NMe3 adsorbed on W(110), with half a layer of O in threefold hollows (2×1), molecularly adsorbed at 0.88 per nm² by r²SCAN+rVV10 => d_min(N_ads-W_surf) 2.64 Å, maximum adsorption-induced C–N bond length change 0.028 Å
imidazole adsorbed on bare monoclinic WO3(001), coverage 0.92 per nm², intact by r²SCAN+rVV10 => d_min(N_ads-W_surf) 2.29 Å, maximum adsorption-induced C–N bond length change -0.021 Å